{"compound": "hexagonal Mg(0001)/cubic GeTe(111) junction", "method": "r2SCAN+rVV10", "remark": "this method failed a lab check: work of separation", "work of separation W_sep [J m⁻²]": 0.761}
{"compound": "P6/mmm YCu5(0001) on Fm-3m Au(111)", "method": "r2SCAN+rVV10", "work of separation W_sep [J m⁻²]": 3.28, "shortest interatomic distance across the interface [angstrom]": 2.65, "contact potential difference V_CPD [eV]": -0.678}